Compound, Symmetry, Theory, Result
CoIr5Al6, Cmmm, r2SCAN, "volume dependence of the magnetic moment, ∂ln m/∂ln V 1.84; bulk modulus 234 GPa"
Mg₂Ag₃Zn₂, "C2/m, No. 12", r2SCAN, Vzz(Mg) 0.17 ×10²¹ V/m²; EFG asymmetry parameter η at the Mg site 0.16; size of the Mg NMR quadrupolar coupling CQ 0.816 MHz; highest NQR transition frequency for Mg 0.244 MHz; Vzz(Zn) 0.66 ×10²¹ V/m²; EFG asymmetry parameter η at the Zn site 0.86
Sn₂VF₆, "C2/m, No. 12", r²SCAN+U+rVV10, average spin moment per V atom including induced moments 3 Bohr magnetons
CaLuAl3O7, P21, r2SCAN, mean atoms-in-molecules (AIM) basin volume for Ca 12.7 Å^3; mean atoms-in-molecules (AIM) basin volume for Lu 12.3 Å^3; mean atoms-in-molecules (AIM) basin volume for Al 3.4 Å^3; mean atoms-in-molecules (AIM) basin volume for O 15.9 Å^3
SrRhZnSn₂, "P4/nmm, No. 129", r2SCAN, "Sn 5p electron count per atom (filled states) 3.2; tin 5p band centre (filled states only, Fermi level at zero) -2.67 eV"
TaNbNi, "Ima2, No. 46", r2SCAN, width of the hyperbolic frequency range 0.00 eV; mean imaginary dielectric constant ε₂ due to interband transitions at wavelengths of 800 to 2500 nm 55
KGdNb₆Cl₁₈, "R3, No. 146", r²SCAN+rVV10, energy above the convex hull 0.0 meV/atom; atomization energy per atom 4.52 eV atom⁻¹; mass per unit volume 3.68 g/cm3
Sc3MoRu4, P4/mmm, r2SCAN, ρλ along the worst axis 40.9 ×10⁻¹⁶ Ω m²